Simulation summary

According to r2SCAN, Ag14Mn2Se9 (P-3, no. 147) has a magnetic moment of 0.00 μB per atom.
At the r2SCAN level, V4Pt5Au (P4/mmm, no. 123) shows a magnetic moment of 0.00 μB per atom.
According to r²SCAN+U, double perovskite Ca2MnReO6 (P21/c) has a magnetic moment of 0.40 μB per atom.
According to r2SCAN, ScZrF6 (Fm-3m, no. 225) has a magnetic moment of 0.12 μB per atom.
According to r2SCAN, CrRh2S4 (P4_122, no. 91) has a magnetic moment of 0.00 μB per atom.
At the r²SCAN+rVV10 level, Rb2MnGeTe4 (I-42m, no. 121) shows a magnetic moment of 0.00 μB per atom.
At the r²SCAN+U level, Cu2NiF5 (Cmcm, no. 63) shows a magnetic moment of 0.38 μB per atom.
According to r2SCAN, TaFe9Al2 (P4/mmm) has a magnetic moment of 1.63 μB per atom.
At the r2SCAN level, Ba3PtGa3 (C2/m, no. 12) shows a magnetic moment of 0.00 μB per atom.
At the r²SCAN+U+rVV10 level, Cu5RuBr12 (C2/m, no. 12) shows a magnetic moment of 0.00 μB per atom.
At the r²SCAN+rVV10 level, Tl3Ba2US6 (C2/m, no. 12) shows a magnetic moment of 0.00 μB per atom.
At the r²SCAN+U+rVV10 level, FeI3Cl4 (Imm2, no. 44) shows a magnetic moment of 0.00 μB per atom.
At the r²SCAN+U level, UNbO5 (P2221) shows a magnetic moment of 0.00 μB per atom.
At the r2SCAN level, V6CrSi (Pm-3) shows a magnetic moment of 0.02 μB per atom.
According to r2SCAN, SrLa2MgCo (P4/mmm) has a magnetic moment of 0.00 μB per atom.
At the r²SCAN+rVV10 level, K2PaNpTe4 (P2/m, no. 10) shows a magnetic moment of 0.75 μB per atom.
At the r²SCAN+rVV10 level, Cs3US4 (Cmmm, no. 65) shows a magnetic moment of 0.00 μB per atom.
At the r2SCAN level, MgCr4S8 (F-43m, no. 216) shows a magnetic moment of 0.77 μB per atom.
According to r2SCAN, Heusler Fe2TiSb has a magnetic moment of 0.00 μB per atom.
According to r²SCAN+U+rVV10, LiTl2MnBr5 (Cmc21) has a magnetic moment of 0.00 μB per atom.
According to r2SCAN, Co19Ge12 (P1, no. 1) has a magnetic moment of 0.28 μB per atom.
At the r²SCAN+U level, CsK2VF6 (P2_1/c, no. 14) shows a magnetic moment of 0.20 μB per atom.
According to r2SCAN, Sc3Mg2Zr (P4/mmm, no. 123) has a magnetic moment of 0.00 μB per atom.
At the r²SCAN+rVV10 level, AgInCl5 (C2/c, no. 15) shows a magnetic moment of 0.00 μB per atom.
At the r²SCAN+U level, MnH2Se2O8 (P21/c) shows a magnetic moment of 0.00 μB per atom.
According to r2SCAN, Rb3LiCu2F9 (P-3m1, no. 164) has a magnetic moment of 0.00 μB per atom.
At the r2SCAN level, AlCr2Se4 (Fd-3m, no. 227) shows a magnetic moment of 0.99 μB per atom.
According to r2SCAN, TaFeIrGa (F-43m, no. 216) has a magnetic moment of 0.00 μB per atom.
According to r²SCAN+rVV10, NaAg2SbBr8 (P2/m, no. 10) has a magnetic moment of 0.05 μB per atom.
According to r2SCAN, Ca2PbCuF8 (P-1) has a magnetic moment of 0.08 μB per atom.
At the r2SCAN level, BaScGe (P4/nmm, no. 129) shows a magnetic moment of 0.28 μB per atom.
At the r²SCAN+rVV10 level, TlCeMgS3 (Pnma, no. 62) shows a magnetic moment of 0.17 μB per atom.